## Rb2N2O3S3 in Pm, #6
RPBE results
remark: doubtful: it includes the strain energy of another functional's geometry
formation energy: -0.34 eV per atom

## ordered Sc0.5Al0.5N in P4/mmm, #123
rSCAN results
formation energy: -1.63 eV per atom

## HfV2MoN4 in P2/m, #10
LDA results
remark: doubtful: it includes the strain energy of another functional's geometry
formation energy: -1.57 eV per atom

## InAlO3 in R32, #155
r²SCAN results
formation energy: -2.52 eV per atom

## Nb2MoGe2Si4 in Cm, #8
PBEsol results
formation energy: -0.46 eV per atom

## TiTaO4 in P-4m2, #115
PBE results
formation energy: -2.71 eV per atom

## LaNi2Ge2 in I4/mmm, #139
r²SCAN results
formation energy: -0.72 eV per atom

## HfGeN2 in P4/mmm
revPBE results
remark: doubtful: it includes the strain energy of another functional's geometry
formation energy: -0.34 eV per atom